Calculated properties

Task: estimate the SevenNet-0 (machine-learned potential) result for a neutral O monovacancy (VO) (next to 2 Hf) in tetragonal ordered Hf0.5Zr0.5O2 in P-4m2 (relative to the pure elements, supercell of 24 atoms).
Answer: defect formation enthalpy ΔH_f 6.48 eV

Q: What does DFT (PBEsol) give for a neutral Sb monovacancy (VSb) in orthorhombic NbCo2SbS2 in Pmn2_1 (relative to the pure elements, supercell of 24 atoms)?
A: The defect formation enthalpy ΔH_f is 2.25 eV.

Task: estimate the MACE-MPA-0 (machine-learned potential) result for a neutral Al monovacancy (VAl) in cubic yttrium dialuminide in Fd-3m (in the yttrium-rich limit, using a cell of 48 atoms).
Answer: defect formation enthalpy ΔH_f 0.93 eV

Q: What does PBE+D3(BJ) give for a neutral Li monovacancy (VLi) in orthorhombic LiB2C4 in Cmmm (relative to the pure elements, supercell of 28 atoms) (remark: doubtful: it includes the strain energy of another functional's geometry)?
A: The defect formation enthalpy ΔH_f is 2.56 eV.

Q: What does r2SCAN meta-GGA give for neutral interstitial B (B_i) in rhombohedral Ti8C5 in R-3m (in the titanium-rich limit, using a cell of 26 atoms)?
A: The defect formation enthalpy ΔH_f is -0.55 eV.

Task: estimate the PET-OMat-S+D3(BJ) (machine-learned potential) result for a neutral Cs vacancy in Cs2PdI6 in Fm-3m (36-atom cell, from the pure elements).
Answer: defect formation enthalpy ΔH_f 4.30 eV

Q: What does DFT (PBEsol) give for a neutral O monovacancy (VO) (site 2 of 3) in orthorhombic tantalum pentoxide in Cmmm (biaxially strained by -1% in the (001) plane, supercell of 28 atoms, tantalum-rich)?
A: The defect formation enthalpy ΔH_f is 1.79 eV.

Task: estimate the r2SCAN+D4 result for a neutral O monovacancy (VO) (3-fold site) in monoclinic InCu7O4 in C2/m (relative to the pure elements, supercell of 24 atoms).
Answer: defect formation enthalpy ΔH_f 2.53 eV

Task: estimate the r2SCAN meta-GGA result for a neutral Rb vacancy in RbCaF3 in Pm-3m (40-atom cell, from the pure elements) (remark: doubtful: the cell's symmetry or starting geometry may have kept it from a lower structure).
Answer: defect formation enthalpy ΔH_f 6.95 eV

Q: What does DFT (PBEsol) give for a neutral Si monovacancy (VSi) (next to 2 Si and 6 Zr) in C49 zirconium disilicide (in the silicon-rich limit, using a cell of 30 atoms)?
A: The defect formation enthalpy ΔH_f is 1.44 eV.

Task: estimate the PET-MAD-S 1.6 (machine-learned potential) result for a neutral In monovacancy (VIn) in cubic Hf3InN4 in Pm-3m (relative to the pure elements, supercell of 32 atoms).
Answer: defect formation enthalpy ΔH_f -2.96 eV

Task: estimate the r2SCAN meta-GGA result for a neutral Li antisite on the Ag site (LiAg) in tetragonal LiAgO in P-42m (relative to the pure elements, supercell of 24 atoms) (remark: doubtful: it includes the strain energy of another functional's geometry).
Answer: defect formation enthalpy ΔH_f -2.18 eV

Q: What does DFT (PBEsol) give for a neutral O vacancy (next to 3 Al) in sillimanite (Al2SiO5) in Pnma (32-atom cell, from the pure elements)?
A: The defect formation enthalpy ΔH_f is 6.67 eV.

Task: estimate the MACE-MPA-0 (machine-learned potential) result for a neutral Zn interstitial (Zn_i) in rhombohedral ordered ZnS0.5Se0.5 in R3m (relative to the pure elements, supercell of 28 atoms).
Answer: defect formation enthalpy ΔH_f 2.25 eV

Q: What does SevenNet-l3i5 (machine-learned potential) give for a neutral O monovacancy (VO) (site 4 of 6) in orthorhombic Hf3NbO8 in Pmm2 (relative to the pure elements, supercell of 24 atoms)?
A: The defect formation enthalpy ΔH_f is 4.54 eV.

Task: estimate the AM05 result for neutral interstitial H (H_i) in magnesium oxide (in the oxygen-rich limit, using a cell of 32 atoms) (remark: doubtful: it includes the strain energy of another functional's geometry).
Answer: defect formation enthalpy ΔH_f 3.84 eV

Task: estimate the DFT (PBE) result for a neutral B monovacancy (VB) (site 2 of 2) in monoclinic ordered Ga0.5Al1.5BAs3 in Cm (relative to the pure elements, supercell of 36 atoms).
Answer: defect formation enthalpy ΔH_f 1.15 eV

Q: What does DFT (PBEsol) give for a neutral Te antisite on the Se site (TeSe) (next to 1 Hf and 2 Pt) in a sheet of HfPtSe2Te2 (relative to the pure elements, supercell of 36 atoms)?
A: The defect formation enthalpy ΔH_f is 0.19 eV.

Q: What does PET-MAD-S 1.6 (machine-learned potential) give for a neutral Hf monovacancy (VHf) (site 1 of 2) in orthorhombic ordered Hf0.5Ti0.5Si in Pmc2_1 (relative to the pure elements, supercell of 32 atoms)?
A: The defect formation enthalpy ΔH_f is 3.49 eV.

Q: What does MACE-MPA-0 (machine-learned potential) give for neutral interstitial O (O_i) in orthorhombic PdZnAl6 in Pmmm (relative to the pure elements, supercell of 32 atoms)?
A: The defect formation enthalpy ΔH_f is -4.09 eV.

Task: estimate the SevenNet-0 (machine-learned potential) result for a neutral Gd interstitial (Gd_i) in rhombohedral gadolinium oxyfluoride (relative to the pure elements, supercell of 24 atoms).
Answer: defect formation enthalpy ΔH_f 6.00 eV

Task: estimate the PET-MAD-S 1.6 (machine-learned potential) result for a neutral Ti monovacancy (VTi) (site 3 of 3) in trigonal HfTi5N6 in P-3m1 (relative to the pure elements, supercell of 48 atoms).
Answer: defect formation enthalpy ΔH_f 2.99 eV

Task: estimate the DFT (PBE) result for neutral interstitial C (C_i) in rhombohedral Ba3Au2 in R-3 (in the barium-rich limit, using a cell of 30 atoms) (remark: doubtful: it includes the strain energy of another functional's geometry).
Answer: defect formation enthalpy ΔH_f 1.43 eV

Task: estimate the WC result for a neutral Se interstitial (Se_i) in gray selenium (Se) (relative to the pure elements, supercell of 27 atoms) (remark: doubtful: it includes the strain energy of another functional's geometry).
Answer: defect formation enthalpy ΔH_f 2.05 eV

Q: What does DFT (PBE) give for a neutral O monovacancy (VO) (4-fold site) in M'-yttrium tantalate in P2/c (relative to the pure elements, supercell of 24 atoms) (remark: doubtful: it includes the strain energy of another functional's geometry)?
A: The defect formation enthalpy ΔH_f is 5.96 eV.

Task: estimate the AM05 result for a neutral N vacancy in Zr2TaC2N in I4/mmm (30-atom cell, from the pure elements) (remark: doubtful: it includes the strain energy of another functional's geometry).
Answer: defect formation enthalpy ΔH_f 2.58 eV

Q: What does DFT (PBE) give for a neutral H interstitial in HfTiC2 in R-3m (28-atom cell, from the pure elements)?
A: The defect formation enthalpy ΔH_f is 0.64 eV.

Task: estimate the SevenNet-0 (machine-learned potential) result for a neutral Se monovacancy (VSe) in orthorhombic antimony selenoiodide in Pnma (relative to the pure elements, supercell of 24 atoms) (remark: doubtful: it includes the strain energy of another functional's geometry).
Answer: defect formation enthalpy ΔH_f 0.95 eV

Task: estimate the DFT-LDA result for a neutral Mg monovacancy (VMg) (6-fold site) in trigonal magnesium antimonide in P-3m1 (in the antimony-rich limit, using a cell of 45 atoms) (remark: doubtful: it includes the strain energy of another functional's geometry).
Answer: defect formation enthalpy ΔH_f 1.41 eV

Task: estimate the PET-MAD-S 1.6+D3(BJ) (machine-learned potential) result for a neutral N monovacancy (VN) (site 2 of 6) in trigonal In2AlN3 in P3m1 (relative to the pure elements, supercell of 48 atoms).
Answer: defect formation enthalpy ΔH_f 3.26 eV

Q: What does DFT (PBE) give for a neutral As-on-Al antisite in zinc-blende AlAs in F-43m (32-atom cell, As-rich)?
A: The defect formation enthalpy ΔH_f is 1.23 eV.

Q: What does PET-MAD-S 1.6 (machine-learned potential) give for a neutral C monovacancy (VC) (site 2 of 2) in rhombohedral Zr4C3N in R-3m (relative to the pure elements, supercell of 32 atoms)?
A: The defect formation enthalpy ΔH_f is 1.58 eV.